Computed values

| compound | system | method | remark | result |
|---|---|---|---|---|
| AsGaIn≡As• centre near the interface of Al<sub>2</sub>O<sub>3</sub> on As-terminated In<sub>0.5</sub>Ga<sub>0.5</sub>As(001) | 1.4 Å into the In0.5Ga0.5As from interface 2, the lower As-terminated (001) face of In0.5Ga0.5As against Al2O3, total charge 0, reaction: among the atoms of As-H + HF, a step that breaks As-H, As-H and Al-F and forms As-F and H-H | hybrid DFT (HSE06) | one path at one site in one model; a more direct path may be much lower; an end point may not be fully relaxed; more than one step, with one saddle converged; not checked against measurements | energy of the transition state relative to the neutral passivated site alone and HF in the gas 0.81 eV |
| •Ge≡Ge3 defect near the GeO<sub>2</sub>/Ge(001) interface | 1.5 Å into the Ge from interface 2, total charge 0, reaction: Ge-H + HF → Ge-F + H2 | HISS | one path at one site in one model; not checked against measurements | energy of the transition state relative to the neutral passivated site alone and HF in the gas 1.98 eV; energy of the final state relative to the neutral passivated site alone and HF in the gas 0.19 eV; reaction energy from separated reactants to separated products -0.06 eV |